reaction Ir(cod)Cp(g) + 5/11 (CH3)3CNH2(g) → Ir(s) + 1.795 cod(g) + 5/11 HCN(g), cod: 1,5-cyclooctadiene by RPBE//rev-vdW-DF2 (remark: this method missed its lab check, putting depositions too far uphill) → electronic reaction energy 0.45 eV, reaction free energy with each gas at 1 bar (200 °C) -0.26 eV, reaction free energy with each gas at 1 bar (300 °C) -0.41 eV, reaction free energy with each gas at 1 bar (400 °C) -0.55 eV
reaction Mo((CH3)3CN)2Cl2(g) + 8 O2(g) → Mo(s) + 8 CO(g) + N2(g) + 2 HCl(g) + 8 H2O(g) by r2SCAN+rVV10//rev-vdW-DF2 (remark: this method missed its lab check, putting depositions too far uphill) → electronic reaction energy -19.41 eV, reaction free energy with each gas at 1 bar (200 °C) -27.38 eV, reaction free energy with each gas at 1 bar (300 °C) -28.90 eV, reaction free energy with each gas at 1 bar (400 °C) -30.41 eV
reaction Ru(C6H6)(chd)(g) + 24 H2O(g) → Ru(s) + 12 CO2(g) + 31 H2(g), chd: 1,3-cyclohexadiene by r2SCAN+rVV10//rev-vdW-DF2 (remark: this method missed its lab check, putting depositions too far uphill) → electronic reaction energy 12.47 eV, reaction free energy with each gas at 1 bar (200 °C) -2.12 eV, reaction free energy with each gas at 1 bar (300 °C) -4.03 eV, reaction free energy with each gas at 1 bar (400 °C) -6.03 eV
reaction Rh(acac)3(g) + 15/2 H2(g) → Rh(s) + 6 CO(g) + 9 CH4(g), acac: acetylacetonate by r2SCAN+rVV10//rev-vdW-DF2 (remark: this method missed its lab check, putting depositions too far uphill) → electronic reaction energy -0.22 eV, reaction free energy with each gas at 1 bar (200 °C) -5.35 eV, reaction free energy with each gas at 1 bar (300 °C) -6.48 eV, reaction free energy with each gas at 1 bar (400 °C) -7.57 eV
reaction MoO2Cl2(g) + 3 SiH3CH3(g) → MoSi2(s) + SiCl2(g) + 2 CO(g) + 15/2 H2(g) + CH3(g) by RPBE//rev-vdW-DF2 (remark: this method missed its lab check, putting depositions too far uphill) → electronic reaction energy 6.10 eV, reaction free energy with each gas at 1 bar (200 °C) 0.91 eV, reaction free energy with each gas at 1 bar (300 °C) 0.02 eV, reaction free energy with each gas at 1 bar (400 °C) -0.89 eV